rhombohedral ordered Ga0.2In0.6Al0.2N (space group #160), uniaxially strained by -1.5% along [11-20] by r²SCAN → computed smallest direct gap 0.380 eV
tetragonal Co2Ag3Al3 (space group #123), pressurized to 7.5 GPa by GGA-PBEsol → computed band gap 0.00 eV
monoclinic Pb2BeSnTe4 (space group #10) by HSE → computed band gap 0.00 eV
monoclinic ordered Cd0.125Hg0.125Zn0.75Te (space group #8), uniaxially strained by -1.5% along [010] by PET-OMAD-S (machine-learned potential) → volume 29.4 Å³ per atom